Computed values

Formula & Case & Method & Remark & Thermochemical threshold energy at 0 K [eV] \\
\hline
gas-phase reaction e + ZrCl(OH)$_2$ → OH⁺ + ZrCl(OH) + 2e & - & PBE0-D3(BJ)//ωB97X-D3(BJ) & not checked against measurements; a ground state's spin is unsure & 18.49 \\
the gas-phase dissociative ionization e⁻ + SnH3(OiPr) → SnH2(OiPr) + H⁺ + 2 e⁻ & - & PBE0-D3(BJ)//ωB97X-D3(BJ) & not checked against measurements & 16.62 \\
gas-phase ion-pair formation e⁻ + GeMe2(vinyl) → GeMe(vinyl)⁺ + CH3⁻ + e⁻ & - & r2SCAN-D4//ωB97X-D3(BJ) & not checked against measurements & 9.84 \\
gas-phase dissociative electron attachment e⁻ + InMe2(OSiMe3) → InMe(OSiMe3) + CH3⁻ & - & r2SCAN-D4//ωB97X-D3(BJ) & not checked against measurements & 2.47 \\
the gas-phase dissociative ionization e⁻ + Hdmap → dmap⁺ (rearranged) + H + 2 e⁻ & parent molecule: 1-dimethylamino-2-propanol, dmap: 1-dimethylamino-2-propoxyl radical & r2SCAN-D4//ωB97X-D3(BJ) & - & 9.19 \\
dissociative electron capture by gaseous MoO$_2$Cl(OH) to give MoOCl(OH) + O⁻ & - & PBE0-D3(BJ)//ωB97X-D3(BJ) & not checked against measurements & 4.71 \\
gas-phase dissociative ionization e⁻ + As(tBu)Cl2 → AsCl2 + tBu⁺ + 2 e⁻ & - & ωB97M-V//ωB97X-D3(BJ) & not checked against measurements & 9.09 \\
gas-phase dissociative ionization e⁻ + YCl2(OiPr) → YCl2 + OiPr⁺ (rearranged) + 2 e⁻ & - & PBE0-D3(BJ)//ωB97X-D3(BJ) & not checked against measurements & 10.59 \\
gas-phase dissociative electron attachment e⁻ + HfCl3(OMe) → HfCl3⁻ + OCH3 & - & r2SCAN-D4//ωB97X-D3(BJ) & not checked against measurements & 4.08 \\
gas-phase dissociative ionization e⁻ + GaMe(NHMe) → Ga(NHMe) + CH3⁺ + 2 e⁻ & - & ωB97M-V//ωB97X-D3(BJ) & not checked against measurements & 10.83 \\
the gas-phase dissociative electron attachment e⁻ + B(SiH3)Cl2 → BCl2⁻ + SiH3 & - & ωB97M-V//ωB97X-D3(BJ) & not checked against measurements & 2.32 \\
gas-phase dissociative electron attachment e⁻ + La(iPr-fmd) → La⁻ + iPr-fmd & iPr-fmd: N,N'-diisopropylformamidinato & B2GP-PLYP-D3(BJ)//ωB97X-D3(BJ) & not checked against measurements; a ground state's spin is unsure; an atom's spin-orbit lowering may be too small & 4.44 \\